DFT (PBEsol) gives a (010) film of AuSn4 (about 12 Å thick, with Ge for the outermost Sn) a mean distance to the nearest neighbour of 2.745 Å, a height between the outermost atoms of 8.128 Å and a distance from a replaced site to the nearest atom of the rest of the film of 2.611 Å.
r2SCAN meta-GGA predicts that the tetragonal ScW(110) surface [#129] (thickness t = 9.1 Å) has a mean distance to the nearest neighbour of 2.702 Å, a distance between the film's outermost nuclei of 7.053 Å and a shortest distance between two atoms of 2.542 Å.
r2SCAN meta-GGA predicts that the (101) surface of Ir4Cu [I4/m] (12.8 Å film) has a mean distance to the nearest neighbour of 2.590 Å, a distance between the film's outermost nuclei of 11.83 Å and a shortest distance between two atoms of 2.489 Å.
DFT (PBEsol) gives the trigonal Nb$_2$CuCS$_2$(11-20) surface [#156] (thickness t = 10.0 Å) a mean distance to the nearest neighbour of 2.184 Å, a distance between the film's outermost nuclei of 9.119 Å and a shortest distance between two atoms of 2.064 Å.
r2SCAN meta-GGA predicts that the hexagonal MgCuP(10-10) surface [#186] (thickness t = 10.2 Å) has a mean distance to the nearest neighbour of 2.388 Å, a distance between the film's outermost nuclei of 8.893 Å and a shortest distance between two atoms of 2.196 Å.
r2SCAN meta-GGA predicts that the monoclinic Zr$_6$C$_5$O(010) surface [#12] (thickness t = 4.9 Å) has a mean distance to the nearest neighbour of 2.279 Å, a distance between the film's outermost nuclei of 3.193 Å and a shortest distance between two atoms of 2.253 Å.
r2SCAN meta-GGA predicts that the tetragonal Cs$_2$VOF$_5$(100) surface [#107] (thickness t = 6.2 Å) has a mean distance to the nearest neighbour of 2.062 Å, a distance between the film's outermost nuclei of 5.474 Å and a shortest distance between two atoms of 1.625 Å.
r2SCAN meta-GGA predicts that the tetragonal Ta$_3$MnRu$_2$(110) surface [#123] (thickness t = 6.4 Å) has a mean distance to the nearest neighbour of 2.617 Å, a distance between the film's outermost nuclei of 4.562 Å and a shortest distance between two atoms of 2.506 Å.
r2SCAN meta-GGA gives the tetragonal Ta$_8$W(100) surface [#139] (thickness t = 14.7 Å) a mean distance to the nearest neighbour of 2.768 Å, a distance between the film's outermost nuclei of 12.83 Å and a shortest distance between two atoms of 2.678 Å.
r2SCAN meta-GGA gives the orthorhombic IrIn$_3$(110) surface [#62] (thickness t = 8.3 Å) a mean distance to the nearest neighbour of 2.708 Å, a distance between the film's outermost nuclei of 6.867 Å and a shortest distance between two atoms of 2.627 Å.
DFT (PBEsol) gives a (010) film of Ca$_3$PdCu (ca. 8 Å thick, in the ordered crystal's own setting, outermost Ca sites occupied by Sr) a mean distance to the nearest neighbour of 2.788 Å, a height between the outermost atoms of 7.526 Å and a distance from a replaced site to the nearest atom of the rest of the film of 3.026 Å.
DFT (PBEsol) predicts that the tetragonal CsCuCoS$_2$(100) surface [#119] (thickness t = 7.7 Å) has a mean distance to the nearest neighbour of 2.455 Å, a distance between the film's outermost nuclei of 6.314 Å and a shortest distance between two atoms of 2.098 Å.
r2SCAN meta-GGA predicts that the (111) surface of Sc2Ni6B [Fm-3m] (4.3 Å film) has a mean distance to the nearest neighbour of 2.084 Å, a distance between the film's outermost nuclei of 2.408 Å and a shortest distance between two atoms of 1.936 Å.
r2SCAN meta-GGA predicts that the hexagonal MgYTl(10-10) surface [#189] (thickness t = 19.4 Å) has a mean distance to the nearest neighbour of 3.010 Å, a distance between the film's outermost nuclei of 18.30 Å and a shortest distance between two atoms of 2.912 Å.
r2SCAN meta-GGA predicts that the hexagonal Sc$_3$PtGa$_5$(10-10) surface [#189] (thickness t = 17.2 Å) has a mean distance to the nearest neighbour of 2.635 Å, a distance between the film's outermost nuclei of 16.04 Å and a shortest distance between two atoms of 2.546 Å.
HSE06 hybrid DFT gives the (11-20) surface of KZnSb [P-6m2] (6.7 Å film) a mean distance to the nearest neighbour of 2.831 Å, a distance between the film's outermost nuclei of 4.969 Å and a shortest distance between two atoms of 2.487 Å.
r2SCAN meta-GGA gives the rhombohedral Ru$_5$Co(10-10) surface [#155] (thickness t = 5.3 Å) (remark: doubtful) a mean distance to the nearest neighbour of 2.527 Å, a distance between the film's outermost nuclei of 3.889 Å and a shortest distance between two atoms of 2.486 Å.
r2SCAN meta-GGA gives the tetragonal Ti$_4$MnRh$_3$(110) surface [#123] (thickness t = 10.5 Å) a mean distance to the nearest neighbour of 2.533 Å, a distance between the film's outermost nuclei of 8.904 Å and a shortest distance between two atoms of 2.367 Å.
r2SCAN meta-GGA predicts that the (010) surface of In4AsSb3 [C2/m] (10.4 Å film) has a mean distance to the nearest neighbour of 2.845 Å, a distance between the film's outermost nuclei of 9.006 Å and a shortest distance between two atoms of 2.696 Å.
DFT (PBEsol) gives the tetragonal TbNiSb$_2$(100) surface [#129] (thickness t = 8.6 Å) a mean distance to the nearest neighbour of 2.673 Å, a distance between the film's outermost nuclei of 7.061 Å and a shortest distance between two atoms of 2.448 Å.
r2SCAN meta-GGA gives the tetragonal RuNi$_4$(110) surface [#87] (thickness t = 11.9 Å) a mean distance to the nearest neighbour of 2.435 Å, a distance between the film's outermost nuclei of 10.84 Å and a shortest distance between two atoms of 2.386 Å.
HSE06 hybrid DFT gives the (11-20) surface plane of hexagonal RaO (radium oxide) [#194] (thickness t = 7.8 Å) a mean distance to the nearest neighbour of 2.627 Å, a distance between the film's outermost nuclei of 6.304 Å and a shortest distance between two atoms of 2.627 Å.
r2SCAN meta-GGA predicts that the trigonal TaMoSi$_2$C$_4$(11-20) surface [#156] (thickness t = 7.8 Å) has a mean distance to the nearest neighbour of 1.897 Å, a distance between the film's outermost nuclei of 6.626 Å and a shortest distance between two atoms of 1.764 Å.
r2SCAN meta-GGA predicts that the hexagonal CaPt$_6$B$_2$(10-11) surface [#191] (thickness t = 14.4 Å) has a mean distance to the nearest neighbour of 2.224 Å, a distance between the film's outermost nuclei of 12.64 Å and a shortest distance between two atoms of 2.083 Å.
HSE06 hybrid DFT predicts that the (100) surface of tetragonal BaO2 [I4/mmm] (20.8 Å film) has a mean distance to the nearest neighbour of 1.869 Å, a distance between the film's outermost nuclei of 18.94 Å and a shortest distance between two atoms of 1.466 Å.
r2SCAN meta-GGA gives the (11-20) surface of RhPd2In6 [P-3m1] (4.5 Å film) a mean distance to the nearest neighbour of 2.697 Å, a distance between the film's outermost nuclei of 2.404 Å and a shortest distance between two atoms of 2.627 Å.
r2SCAN meta-GGA gives the tetragonal NbWMo(100) surface [#107] (thickness t = 11.1 Å) a mean distance to the nearest neighbour of 2.671 Å, a distance between the film's outermost nuclei of 9.755 Å and a shortest distance between two atoms of 2.513 Å.
r2SCAN meta-GGA predicts that the trigonal BaMgAu$_2$Zn$_2$(10-10) surface [#164] (thickness t = 3.9 Å) has a mean distance to the nearest neighbour of 2.779 Å, a distance between the film's outermost nuclei of 3.329 Å and a shortest distance between two atoms of 2.600 Å.
r2SCAN meta-GGA gives the tetragonal Ta$_3$W$_4$Mo(110) surface [#123] (thickness t = 6.8 Å) a mean distance to the nearest neighbour of 2.723 Å, a distance between the film's outermost nuclei of 4.517 Å and a shortest distance between two atoms of 2.661 Å.
r2SCAN meta-GGA predicts that the (100) surface of Zn2ZrGe2 [Cmcm] (7.6 Å film) has a mean distance to the nearest neighbour of 2.610 Å, a distance between the film's outermost nuclei of 6.661 Å and a shortest distance between two atoms of 2.488 Å.
r2SCAN meta-GGA predicts that the (101) surface of LaCu2Zn4 [I4/mmm] (8.0 Å film) has a mean distance to the nearest neighbour of 2.559 Å, a distance between the film's outermost nuclei of 6.796 Å and a shortest distance between two atoms of 2.436 Å.
DFT (PBEsol) gives a (110) film of MnNi$_3$Ga (ca. 8 Å thick, in the ordered crystal's own setting, outermost Ni sites occupied by Pt) (remark: doubtful: the cells may differ in a second way, such as a distortion that only some of them made, so their differences needn't come from the stated change) a mean distance to the nearest neighbour of 2.437 Å, a height between the outermost atoms of 7.267 Å and a distance from a replaced site to the nearest atom of the rest of the film of 2.447 Å.